DFT results

DFT (r2SCAN) run on BaMgIn₃ [No. 119] finished: average interband ε2 from 800 to 2500 nm = 25.8, mean absorption cross section per unit volume of a small sphere in water at wavelengths from 700 to 1350 nm = 5.2 μm² per μm³, mean absorption cross section per unit volume of a small sphere in water at wavelengths from 400 to 700 nm = 13.4 μm² per μm³
DFT (r2SCAN) run on LaOsGe₃ [No. 107] finished: average interband ε2 from 800 to 2500 nm = 20.9, mean absorption cross section per unit volume of a small sphere in water at wavelengths from 700 to 1350 nm = 4.2 μm² per μm³, mean absorption cross section per unit volume of a small sphere in water at wavelengths from 400 to 700 nm = 12.5 μm² per μm³
DFT (r2SCAN) run on Sc₃NbO [No. 221] finished: average interband ε2 from 800 to 2500 nm = 26.3, mean absorption cross section per unit volume of a small sphere in water at wavelengths from 700 to 1350 nm = 6.4 μm² per μm³, mean absorption cross section per unit volume of a small sphere in water at wavelengths from 400 to 700 nm = 17.5 μm² per μm³
DFT (r2SCAN) run on Pr12Ni6Zn [Im-3] finished: average interband ε2 from 800 to 2500 nm = 49.6, mean absorption cross section per unit volume of a small sphere in water at wavelengths from 700 to 1350 nm = 4.6 μm² per μm³, mean absorption cross section per unit volume of a small sphere in water at wavelengths from 400 to 700 nm = 16.3 μm² per μm³
DFT (r2SCAN) run on Lu₄SiSe₃ [No. 139] finished: average interband ε2 from 800 to 2500 nm = 7.6, mean absorption cross section per unit volume of a small sphere in water at wavelengths from 700 to 1350 nm = 18.1 μm² per μm³, mean absorption cross section per unit volume of a small sphere in water at wavelengths from 400 to 700 nm = 15.2 μm² per μm³
DFT (r2SCAN) run on Ti₂CS MAX phase finished: average interband ε2 from 800 to 2500 nm = 36.9, mean absorption cross section per unit volume of a small sphere in water at wavelengths from 700 to 1350 nm = 6.4 μm² per μm³, mean absorption cross section per unit volume of a small sphere in water at wavelengths from 400 to 700 nm = 18.8 μm² per μm³
DFT (r2SCAN) run on Sc₂Pd₅Ag [No. 55] finished: average interband ε2 from 800 to 2500 nm = 6.8, mean absorption cross section per unit volume of a small sphere in water at wavelengths from 700 to 1350 nm = 2.0 μm² per μm³, mean absorption cross section per unit volume of a small sphere in water at wavelengths from 400 to 700 nm = 8.7 μm² per μm³
DFT (r2SCAN) run on Fe7Co2 [P-3m1] finished: average interband ε2 from 800 to 2500 nm = 27.2, mean absorption cross section per unit volume of a small sphere in water at wavelengths from 700 to 1350 nm = 5.4 μm² per μm³, mean absorption cross section per unit volume of a small sphere in water at wavelengths from 400 to 700 nm = 14.5 μm² per μm³